Computed values

Task: estimate the HSE06 result for the Sc–F complex (ScSi–FC) in 4H-SiC (in its lowest form at each charge) (remark: not checked against measurements).
Answer: lowest principal value of the elastic dipole tensor for q = +1, E$_F$ = E$_{VBM}$ (positive = expansive) 10.8 eV, intermediate principal value of the force dipole tensor (elastic dipole, positive for dilation of the crystal) in the +1 charge state, E$_F$ at the valence band top 15.5 eV and elastic dipole tensor, max. principal value (q = +1, E$_F$ at VBM, > 0 for expansion) 22.8 eV

Q: What does binary-encounter-Bethe (BEB) theory on G0W0 levels//ωB97X-D3(BJ) give for gaseous GaMe(NH2) (name: amido(methyl)gallium) (remark: this method missed its lab check)?
A: The total electron-impact ionization cross section at the peak is 9.61 Å².

Q: What does HSE06-D3(BJ)//r²SCAN+rVV10 give for the reaction N-H* + N-Sn(NMe2)3* → (N)2Sn(NMe2)2* + HNMe2 (later ligand exchange; following N-H* + Sn(NMe2)4 → N-Sn(NMe2)3* + HNMe2; the grafted Sn is bonded to one NH of the surface) on β-Si3N4(0001) with 6.0 NH2 and 6.0 NH per nm² (1.50 nm² cell) (remark: may be largely strain)?
A: The calculated band gap of the thin slab after the reaction step (surface states included, any gas-phase product removed) is 4.12 eV, the highest occupied level of the slab relative to the vacuum level after the reaction and removal of any gaseous product is -4.97 eV and the energy of the slab's lowest unoccupied state relative to the vacuum level after reaction and removal of any gas-phase product is -0.85 eV.

Task: estimate the RPBE result for a B-on-Si substitution (BSi) in TaSi$_2$ (tantalum silicide) [P6$_2$22] (remark: not checked against measurements).
Answer: defect formation energy relative to the lowest-energy B site at the Si-rich limit where a native defect becomes spontaneous 1.16 eV

Q: What does DD-r²SCAN give for Ga on Hf's site next to Ti on Hf's site in HfZrO4 [Pc] (an ordered alloy, in its lowest form at each charge) (remark: the pair may not be bound; the supercell may bias an open shell's anisotropy; not checked against measurements)?
A: The lowest principal value of the elastic dipole tensor for q = -3, E$_F$ = E$_{VBM}$ (positive = expansive) is 1.9 eV, the intermediate principal value of the force dipole tensor (elastic dipole, positive for dilation of the crystal) in the -3 charge state, E$_F$ at the valence band top is 7.2 eV and the elastic dipole tensor, max. principal value (q = -3, E$_F$ at VBM, > 0 for expansion) is 13.3 eV.

Task: estimate the HSE06 result for a Ba-on-Sb substitution (BaSb) in rhombohedral Sb$_2$Te$_3$ [R$\bar{3}$m].
Answer: closest barium–tellurium distance, charge state -1 3.33 Å and distance of the Ba atom from the lattice site, charge -1 0.14 Å

Task: estimate the PBEsol on HSE06 geometries result for the Mg–Be complex (MgGa–BeGa) in GaN (gallium nitride) (charge -1, spin 1/2, about C1 symmetry, nucleus: N with 1 Be at 1.83 Å, 2 Ga at 1.96 to 1.97 Å and 1 Mg at 2.21 Å, with the most spin).
Answer: isotropic hyperfine parameter A$_{iso}$ of ¹⁴N 11.5 MHz, ¹⁴N anisotropic hyperfine constant b (A∥ = a + 2b) 18.3 MHz, quadrupolar coupling constant C$_Q$ for nitrogen-14 1.65 MHz and local spin population from Voronoi analysis 0.398 electrons

Q: What does HSE06 give for an As vacancy near the interface of In$_{0.5}$Al$_{0.5}$As strained in-plane to the In$_{0.5}$Ga$_{0.5}$As(001) lattice (8.1 Å into the In0.5Al0.5As from interface 2, at a site bonded to 2 Al + 2 In) (remark: one site in one model; one charge is only metastable; includes a wider rearrangement of the stack; this method missed its lab check)?
A: The -1/-2 trap level above the In$_{0.5}$Ga$_{0.5}$As valence band edge is 1.30 eV, the conduction band minimum of In$_{0.5}$Ga$_{0.5}$As minus the (-1/-2) charge transition level is -0.79 eV, the -1/-2 trap level above the In$_{0.5}$Al$_{0.5}$As valence band edge is 1.53 eV and the conduction band minimum of In$_{0.5}$Al$_{0.5}$As minus the (-1/-2) charge transition level is -0.20 eV.

Q: What does LAK on r²SCAN geometries give for an O atom (bonded to 1 In and 3 Zn; 3.59 Å from the defect) at an O vacancy (charge +2; the missing O was bonded to 1 In and 2 Zn; nearest metals Zn at 2.0 Å, Zn at 2.1 Å, In at 2.2 Å, Zn at 3.4 Å and Zn at 3.6 Å) in amorphous ternary oxide containing indium and zinc in a mole ratio of 1 to 1 (remark: such values missed their lab check; a learned potential made the glass)?
A: The ¹⁷O quadrupolar coupling constant C_Q is 3.15 MHz.

Task: estimate the harmonic transition-state theory on optB88-vdW//rev-vdW-DF2 result for c-[C(C(CH$_2$)(CH$_3$))CHCHC(CH$_3$)(O)CHCH]* → c-[C(C(CH)(CH$_3$))CHCHC(CH$_3$)(O)CHCH]* + H* on Ru(10$\bar{1}$1) (remark: the same calculation in rev-vdW-DF2 missed its lab check on barriers).
Answer: common logarithm of the rate constant of the back reaction in s⁻¹ per site, at 300 °C and unit coverages 6.1

Q: What does optB88-vdW//rev-vdW-DF2 give for the reaction WH2Cp2(g) + 10 HCOOH(g) → W(s) + 20 CO(g) + 16 H2(g) (remark: this method missed its lab check, putting depositions too far uphill)?
A: The ΔE$_{rxn}$ (electronic) is 21.43 eV, the free energy change of the reaction at 200 °C, 1 bar of each gas is 0.76 eV, the free energy change of the reaction at 300 °C, 1 bar of each gas is -2.71 eV and the free energy change of the reaction at 400 °C, 1 bar of each gas is -6.20 eV.

Q: What does HISS + transition-state theory with a kT/h prefactor give for an O vacancy near the interface of amorphous Hf0.5Zr0.5O2 on amorphous SiO2 (0.8 Å into the amorphous SiO2 from interface 1, total charge +1, reaction: H in the O vacancy → the vacancy + H on a nearby anion) (remark: one path at one site in one model; not checked against measurements)?
A: The log10 k$_f$ (k$_f$ in s⁻¹, ZPE-corrected) at 125 °C is -1.7, the log10 k$_f$ (k$_f$ in s⁻¹, ZPE-corrected) at 400 °C is 4.5, the common logarithm of the zero-point-corrected back-reaction rate in s⁻¹ at 125 °C is -9.7 and the common logarithm of the zero-point-corrected back-reaction rate in s⁻¹ at 400 °C is -0.2.

Q: What does HSE06 on r²SCAN geometries give for a Ga atom (bonded to 5 O; 2.51 Å from the defect) at interstitial H (charge +1; as a hydroxyl; nearest metals Ga at 2.5 Å, Ga at 2.7 Å, Ga at 2.7 Å, In at 2.7 Å and Ga at 3.3 Å) in amorphous ternary oxide containing indium and gallium in a mole ratio of 1 to 2 (remark: such values missed their lab check; a learned potential made the glass)?
A: The ⁷¹Ga quadrupolar coupling constant C_Q is -12.0 MHz.

Task: estimate the LAK with a full core hole on r²SCAN geometries result for an O atom (neighbours In at 2.05 Å (which has 4 O), Ga at 2.16 Å (5 O), In at 2.19 Å (5 O), In at 2.53 Å (6 O)) in amorphous ternary oxide containing indium and gallium in a mole ratio of 2 to 1 (defect-free, quenched sample 6, 1 eV broadening, energy scale calibrated to ZnO's measured peak) (remark: not checked against measurements; a learned potential made the glass).
Answer: O K-edge absorption intensity at the top of peak 1 of 3 (as a cross section) 1.01 Mb, O K-edge XAS intensity at the top of peak 2 of 3 (as a cross section) 0.75 Mb and σ$_{abs}$ at the 3rd of 3 O K-edge peaks 0.57 Mb

Task: estimate the RPBE//rev-vdW-DF2 result for the reaction AlH3I* → AlH2I* + H* on Al-terminated D023-ZrAl3(110).
Answer: forward activation barrier from the adsorbed reactant 0.07 eV

Task: estimate the r2SCAN result for cation-codoped polar orthorhombic HfO$_2$ containing Sr (6.25% of cation sites) and W (6.25% of cation sites) (stress-free, one quasi-random Hf28Sr2W2O64 cell, uniform polarization reversal with oxygen crossing the cation planes, through Pbcm) (remark: the same calculation in r2SCAN+rVV10 missed its lab check; real films switch at far lower fields).
Answer: forward-switching intrinsic E$_c$, from the steepest gradient of the energy–polarization path 18.8 MV/cm and intrinsic coercive field from the maximum slope of the switching path, backward 17.9 MV/cm

Q: What does optB88-vdW//rev-vdW-DF2 give for the reaction Pt(CH3)2(cod)(g) + 20 N2O(g) → Pt(s) + 10 CO2(g) + 9 H2(g) + 20 N2(g) (cod: 1,5-cyclooctadiene) (remark: this method missed its lab check, putting depositions too far uphill)?
A: The ΔE$_{rxn}$ (electronic) is -46.10 eV, the free energy change of the reaction at 200 °C, 1 bar of each gas is -60.50 eV, the free energy change of the reaction at 300 °C, 1 bar of each gas is -62.98 eV and the free energy change of the reaction at 400 °C, 1 bar of each gas is -65.51 eV.

Q: What does harmonic transition-state theory on RPBE//rev-vdW-DF2 give for the reaction Co(EtCp)2* → Co(cyclo[C(CHCH3)CHCHCHCH])(EtCp)* + H* on Si-terminated CoSi2(111) precovered with 5.4 Cl per nm² (1.49 nm² cell) (remark: may be too fast, as any rise to the separated fragments isn't counted)?
A: The log10(reaction probability per collision from the gas) at 300 °C, site blocking by the layer ignored is -5.3.

Task: estimate the r²SCAN on r²SCAN+rVV10 geometries result for a Mo atom (bonded to O and 4 Cl) of intact adsorbed MoOCl4 on hydrogen-passivated Si(100)-2×1 surface with a single H on every dimer atom (coverage 0.85 per nm²) (remark: partly dissociated, with a bond stretched by over 18%; at best metastable, as a reacted form is lower; a bond of the surface opens).
Answer: ground-state QTAIM charge of Mo 1.91 e and local spin moment m$_s$(Mo) in the ground state 1.60 μ_B

Task: estimate the HSE06 on r²SCAN geometries result for an O atom (bonded to 3 In and 1 Ga; 2.34 Å from the defect) at interstitial H (charge -1; as H on metal; nearest metals In at 1.8 Å, In at 1.9 Å, In at 2.7 Å, In at 3.0 Å and Zn at 3.2 Å) in amorphous mixed oxide of indium, gallium and zinc in the atomic proportions 3:2:1 (remark: such values missed their lab check; a learned potential made the glass; usually not the lowest form at this charge).
Answer: ¹⁷O quadrupolar coupling constant C_Q 2.74 MHz

Task: estimate the r²SCAN+rVV10 result for W at the Hf site near the interface of a-HfO$_2$ on ML WSe$_2$ (2.7 Å into the amorphous HfO2 from interface 1, at a site bonded to 7 O) (remark: one site in one model; one charge is only metastable; the glass itself may hold the carrier; includes a wider rearrangement of the stack; not converged with the cell's size; the same calculation in HSE06 missed its lab check).
Answer: CTL (0/-1) referenced to the VBM of single-layer WSe$_2$ 1.82 eV

Task: estimate the r²SCAN+rVV10 on rev-vdW-DF2 geometries result for an ordered monolayer of the thiol C6H6S (R-SH → RS* + ½ H2, R = phenyl) on bare (110)-oriented copper surface (3.19 molecules per nm², 2 per cell) (remark: not checked against measurements; without the metal adatoms that real thiolates bind; a thicker slab binds a little more weakly; a ring has leant over, and binds through its carbons).
Answer: per-molecule reaction energy ΔE$_r$ (from the uncoated surface and gaseous reactant, ΔE$_r$ < 0 favorable) -2.30 eV

Q: What does rev-vdW-DF2 give for subsurface interstitial F under the Si-terminated hexagonal MoSi2(10-11) surface (the most weakly bound atom of an adsorbed layer of 5.6 F atoms/nm² (4 per cell), with the others left on the surface, most stable site up to 2.15 Å deep) (remark: this method missed its lab check on pure metals; metastable, as a structure with a displaced host atom lies lower)?
A: The energy with respect to surface-adsorbed F is 4.61 eV.

Q: What does r²SCAN+rVV10//rev-vdW-DF2 give for adsorbed cyclo[C(CH$_2$CH$_3$)CH$_2$CH$_2$CH$_2$CH$_2$] on the Al-terminated Ni$_2$Al$_3$(10$\bar{1}$1) surface (remark: the same calculation in rev-vdW-DF2 missed its lab check)?
A: The formation energy referenced to gas-phase CH$_4$ and H$_2$ is 4.91 eV.

Task: estimate the r²SCAN molecular dynamics result for the recoil ejection of In from the surface of pristine (110) facet of InP (kick along the outward normal to the In atom, which has 3 In-P bonds to the surface and lies 0.64 Å below the highest atom, 1.47 nm² cell at 0 K, one trajectory after a recoil of 6.812 eV).
Answer: site-projected magnetic moment of the In (atomic spheres) at 16.02 fs 0.00 μ_B, site-projected magnetic moment of the In (atomic spheres) at 33.39 fs 0.00 μ_B, site-projected magnetic moment of the In (atomic spheres) at 49.52 fs 0.00 μ_B, site-projected magnetic moment of the In (atomic spheres) at 71 fs 0.00 μ_B, site-projected magnetic moment of the In (atomic spheres) at 93.94 fs 0.00 μ_B and site-projected magnetic moment of the In (atomic spheres) at 114.25 fs 0.00 μ_B

Task: estimate the HSE06 result for an adatom of Zr on free-standing monolayer ZrNCl (β) (remark: a shallow level, mostly set by the cell's size; depends on the cell's size; the same atoms are lower as another defect; such values missed their lab check).
Answer: donor level (0/+) above E$_v$ 2.51 eV, donor ionization energy (0/+) 0.38 eV and Fermi-level position of the +1/0 charge-state transition, with the vacuum level as zero -4.92 eV

Task: estimate the HSE06 on r²SCAN geometries result for an O atom (bonded to 3 In and 1 Ga; to 2 In and 1 Ga without the defect; 2.65 Å from the defect) at interstitial H (charge -1; as H on metal; nearest metals In at 1.9 Å, In at 2.2 Å, Ga at 2.9 Å, Zn at 2.9 Å and In at 3.1 Å) in amorphous In-Ga-Zn oxide (In:Ga:Zn = 10:1:1) (remark: such values missed their lab check; a learned potential made the glass; usually not the lowest form at this charge).
Answer: ¹⁷O quadrupolar coupling constant C_Q 2.77 MHz

Task: estimate the r2SCAN result for an Ir-on-Ti substitution (IrTi) in rutile (TiO$_2$) (net spin 3 μB at charge +2 and 2 μB at charge +1) (remark: depends on the cell's size; such values missed their lab check).
Answer: full width at half maximum of the emission band at 0 K for electron capture at charge +2 0.52 eV

Task: estimate the PBEsol at r²SCAN's lattice result for O on As's site in zinc-blende AlAs [F-43m] (charge +1, C3v symmetry, local vibrational mode: the 3rd highest of 5, mostly of atoms other than the defect's O, degenerate, in a phonon gap) (remark: its lab check passed, but had no case like this; the structure may be metastable in r2SCAN).
Answer: harmonic frequency calculated in the 64-atom host supercell with one k-point 309 cm^-1

Task: estimate the PBEsol result for Co [P6$_3$/mmc] (under a constant hydrostatic pressure of 4 GPa, in shear on (0001) along [1-100], other stresses relaxed, stress and strain counted from the hydrostatic state).
Answer: Co–Co distance for the most elongated Co–Co neighbor pair under 10.5% shear strain 2.643 Å and Co–Co distance for the most elongated Co–Co neighbor pair under 14% shear strain 2.784 Å

Task: estimate the rev-vdW-DF2 result for a 6-layer MoS$_2$ slab with layer registry AbA BcB CaC AbA BcB AbA, anions in capitals (sites lettered from the bottom, anions in capitals) (remark: not checked against measurements; this method probably binds layers somewhat too strongly).
Answer: interlayer binding energy per unit area per interface 22.67 meV/Å^2

Q: What does r²SCAN+rVV10 give for a shorted capacitor of tetragonal (P4mm) PbTiO3 (001) between Pt(001) electrodes (17 cation planes thick, ending in TiO2, fcc Pt strained to fit the film, abrupt single-domain model, with Al in place of all the outermost cations at its top interface, polarized toward the top interface, reached by spontaneous reversal from the opposite polarity, at the interface that the polarization points toward) (remark: not checked against measurements; the film reconstructed here)?
A: The surface density of contacts between the film's O and the electrode's Pt is 13.3 per nm², the smallest interatomic separation between film-side O and electrode-side Pt is 2.24 Å, the interatomic distance averaged over O(film)···Pt(electrode) contacts is 2.24 Å, the surface density of contacts between the film's Al and the electrode's Pt is 26.6 per nm², the smallest interatomic separation between film-side Al and electrode-side Pt is 2.92 Å and the interatomic distance averaged over Al(film)···Pt(electrode) contacts is 2.92 Å.